DFT results

PBE predicts that cesium iron oxide (Cs<sub>4</sub>FeO<sub>4</sub>) (space group P4<sub>2</sub>/n) has a volume of 27.4 Å³ per atom.
r2SCAN predicts that La<sub>8</sub>Te<sub>3</sub>I<sub>8</sub> (space group R-3m) has a volume of 41.4 Å³ per atom.
r2SCAN predicts that barium gold antimonide (Ba<sub>5</sub>AuSb<sub>3</sub>) (space group P6<sub>3</sub>/mcm) has a volume of 39.5 Å³ per atom.
PBE predicts that SrSiB2O6 (space group Cc) has a volume of 10.9 Å³ per atom.